Experiment gives H3 O3 Sm1 (P63/m) a density of 5210 kg/m³ (hexagonal). When hexagonal H3 O3 Sm1 (P63/m, #176) is calculated with r²SCAN+rVV10, the density ρ is 5.30 g cm⁻³ and the formation energy with respect to competing phases is -54 meV/atom. When cubic Na7 Tl1 (Fm-3m, #225) is calculated with linear response in r²SCAN, the EPC constant λ is 0.36. When monoclinic Na2 O3 Te1 (P21/c, #14) is calculated with r²SCAN, the ion-clamped dielectric constant (r²SCAN) is 3.31. When Al1 Sb1 is calculated with r²SCAN, the lattice thermal conductivity along the most conductive direction at 300 K (BTE, r2SCAN) is 61.35 W/m-K.